formula	system	method	remark	A_iso(¹⁷⁷Hf) [MHz]	dipolar ¹⁷⁷Hf hyperfine coupling constant T (A∥ = a_iso + 2T) [MHz]
baddeleyite-type hafnia	Nb_Hf–Mg_Hf complex, charge -2, spin 1/2, about C1 symmetry, nucleus: Hf with 7 O at 2.05 to 2.25 Å, 3.39 Å from the atom with the most spin	HSE06	hardly checked against measurements for such a metal; the isotropic part lacks core polarization	5.26	0.53